{"compound": "chalcopyrite BeSiN2", "system": "H(i)", "method": "HSE06", "(+/-) level relative to the valence band maximum [eV]": 3.71, "(+/-) level's depth below the conduction band minimum [eV]": 1.16}
{"compound": "triclinic PtSi3P2", "space_group": "P1", "system": "V(P), 1a position with (x, y, z) = (0.94, 0.56, 0.6)", "method": "r2SCAN with HSE06 band edges", "(+/0) level relative to the valence band maximum [eV]": 0.32, "(+/0) level's depth below the conduction band minimum [eV]": 0.70, "(0/-) level relative to the valence band maximum [eV]": 0.56, "(0/-) level's depth below the conduction band minimum [eV]": 0.46}
{"compound": "monoclinic Ag2CdGeTeSe3", "space_group": "Cm", "system": "V(Ge), Δμ at the growth limit of lowest defect ΔHf", "method": "r2SCAN+rVV10 with HSE06 band edges", "remark": "further charges may be stable", "E_f(q = +2, EF = E_VBM) [eV]": 1.53, "E_f(q = +1, EF = E_VBM) [eV]": 1.81, "E_f(q = 0, EF = E_VBM) [eV]": 2.37, "E_f(q = -2, EF = E_VBM) [eV]": 3.57, "E_f(q = -3, EF = E_VBM) [eV]": 4.71}
{"compound": "monoclinic BaCaGaF7(010)", "space_group": "P2/c", "system": "top layer half a layer of F, then 2 F", "method": "r2SCAN", "height of occupied surface states above the valence-band maximum (VBM) [eV]": 0.33, "mean in-plane tensile surface stress [N/m]": 0.5}
{"compound": "monoclinic InAl7N8", "space_group": "Cm", "system": "Ni(In)", "method": "r2SCAN with HSE06 band edges", "unpaired-spin count for q = +2": 1, "unpaired-spin count for q = +1": 2, "unpaired-spin count for q = 0": 3, "unpaired-spin count for q = -1": 2}
{"compound": "rhombohedral NiCr3(SO4)6(0001)", "space_group": "R3", "system": "top layer Ni, then 3 O", "method": "r2SCAN", "electron work function [eV]": 8.57}
{"compound": "TlI-type SnS", "system": "N(S)", "method": "HSE06", "remark": "By its imaginary polar vibration the perfect crystal would distort at 0 K, and these numbers are for the undistorted form", "(0/-) level relative to the valence band maximum [eV]": 0.00, "(0/-) level's depth below the conduction band minimum [eV]": 0.56}
{"compound": "rhombohedral Ba6Ni5O15(10-11)", "space_group": "R32", "system": "top layer O, then BaO, from the bulk band edges", "method": "HSE06", "electron affinity χ [eV]": 2.59}
{"compound": "Y3GaS6", "space_group": "Cmc21", "system": "Ga on S's site, site 4a at 0 0.46 0.77", "method": "HSE06", "remark": "further charges may be stable", "(0/-) level relative to the valence band maximum [eV]": 2.29, "(0/-) level's depth below the conduction band minimum [eV]": 0.80, "(-/2-) level relative to the valence band maximum [eV]": 2.75, "(-/2-) level's depth below the conduction band minimum [eV]": 0.34}
{"compound": "K2NiF4-type Ca2GeO4", "system": "Al(Ge)", "method": "r2SCAN with HSE06 band edges", "remark": "further charges may be stable", "unpaired-spin count for q = 0": 1, "unpaired-spin count for q = -1": 0.00}
{"compound": "orthorhombic La3InTe2(011)", "space_group": "Immm", "system": "top layer half a layer of La, then Te, La and In", "method": "r2SCAN+rVV10", "outward displacement of the outermost La atoms relative to the slab centre [Å]": -0.36}
{"compound": "orthorhombic BaGeO3(100)", "system": "top layer Ge, then Ba2O6, from the bulk band edges", "method": "r2SCAN", "electron affinity χ [eV]": 1.80}
{"compound": "trigonal SrCaCu2As2(0001)", "space_group": "P-3m1", "system": "top layer half a layer of Ca, then CuAs", "method": "r2SCAN", "remark": "The ionisation energy lies outside the usual range, so it may be wrong", "surface energy per unit area [J/m²]": 1.09}
{"compound": "monoclinic HfZrO4", "space_group": "Pc", "system": "(Ta(Hf)–V(Hf)) defect complex, alloy in an ordered configuration", "method": "HSE06", "remark": "v_Hf can rearrange into a lower defect", "Eb (Fermi level in the middle of the gap, positive = bound) [eV]": 0.83}
{"compound": "orthorhombic BiB3O6", "system": "Cl(O), 4a position with (x, y, z) = (0.21, 0.31, 0.54)", "method": "r2SCAN with HSE06 band edges", "remark": "further charges may be stable", "(+/0) level relative to the valence band maximum [eV]": 4.48, "(+/0) level's depth below the conduction band minimum [eV]": 0.89}
{"compound": "cubic K3P6N11", "space_group": "P4132", "system": "V(K), 4a position with (x, y, z) = (0.38, 0.38, 0.38)", "method": "r2SCAN with HSE06 band edges", "remark": "further charges may be stable", "unpaired-spin count for q = 0": 1, "unpaired-spin count for q = -1": 0.00}
{"compound": "ZnO", "system": "(Li(Zn)–S(O)) defect complex", "method": "PBE0", "(+/-) level relative to the valence band maximum [eV]": 1.31}
{"compound": "monoclinic Cu2HfTe2Se", "space_group": "C2/m", "system": "Fe(Hf)", "method": "r2SCAN with HSE06 band edges", "remark": "further charges may be stable", "(-/2-) level relative to the valence band maximum [eV]": 0.78, "(-/2-) level's depth below the conduction band minimum [eV]": 0.10}
{"compound": "BaCd2P2", "space_group": "P-3m1", "system": "neutral Ba vacancy, Ba-rich", "method": "r2SCAN+rVV10", "unrelaxed formation energy E_f [eV]": 5.18, "net magnetic moment change Δμ [μB]": 0.0}
{"compound": "monoclinic Sr2Zr3O8", "space_group": "C2/m", "system": "V(Zr), Wyck. 4h, x/a = 0, y/b = 0.26, z/c = 0.5, allowed chemical potentials that minimize the defect's E_f", "method": "r2SCAN with HSE06 band edges", "remark": "further charges may be stable", "E_f(q = -2, EF = E_VBM) [eV]": 9.43, "E_f(q = -3, EF = E_VBM) [eV]": 12.00, "E_f(q = -4, EF = E_VBM) [eV]": 14.20}
{"compound": "rhombohedral Sc2(CN2)3", "space_group": "R-3c", "system": "Hf(Sc)", "method": "r2SCAN with HSE06 band edges", "remark": "further charges may be stable", "(+/-) level relative to the valence band maximum [eV]": 3.83, "(+/-) level's depth below the conduction band minimum [eV]": 0.83}
{"compound": "NiRh0.25Mn0.75F6", "space_group": "R-3", "system": "random solid solution", "method": "r2SCAN+U", "mean first-shell distance R for Mn–F pairs [Å]": 1.82, "mean first-shell distance R for Rh–F pairs [Å]": 1.92}
{"compound": "orthorhombic BiMnS2Cl(100)", "space_group": "Pnma", "system": "top layer half a layer of S, then Bi", "method": "r2SCAN", "atom-projected moment m of the Mn atoms closest to the surface [μB]": 4.30}
{"compound": "monoclinic BiSbTe3", "space_group": "P2/m", "system": "H(i), Δμ at the growth limit of lowest defect ΔHf", "method": "r2SCAN+rVV10 with HSE06 band edges", "E_f(q = +1, EF = E_VBM) [eV]": 1.27, "E_f(q = -1, EF = E_VBM) [eV]": 2.27}